First-principles data

LiMnO<sub>2</sub> in No. 13, at 4 GPa / PBE0 / magnetic moment: 0.00 μB per atom
Br<sub>5</sub>CoCs<sub>3</sub> in No. 140 / PBE / magnetic moment: 0.33 μB per atom